Q: What does r2SCAN molecular dynamics give for one impact of a neutral 8 eV He atom on clean (100) surface of tungsten (normal incidence, impact parameters 0.70 Å to top-layer W and 1.57 Å to W at depth 1.5 Å, slab at 0 K, depth measured from the topmost host atom, positive inward) (remark: one trajectory, not a mean)?
A: The projectile KE after 19.9 fs is 6.47 eV, the projectile KE after 23.6 fs is 6.72 eV, the projectile KE after 30.6 fs is 7.33 eV, the projectile KE after 37.5 fs is 7.51 eV, the projectile KE after 44.3 fs is 7.61 eV and the projectile KE after 51.1 fs is 7.64 eV.

Task: estimate the r2SCAN molecular dynamics result for one impact of a neutral 6.8 eV Xe atom on bare Pt(111) (incident at 45° from the normal, on a line that passes 0.89 Å from Pt at the top and 1.11 Å from Pt at the top, slab at 0 K, depths below the host's highest atom, negative above it) (remark: one trajectory, not a mean).
Answer: projectile KE after 118.7 fs 2.62 eV, projectile KE after 141.7 fs 2.75 eV, projectile KE after 200.7 fs 3.48 eV, projectile KE after 229.4 fs 3.50 eV, projectile KE after 258.1 fs 3.47 eV and projectile KE after 315.9 fs 3.41 eV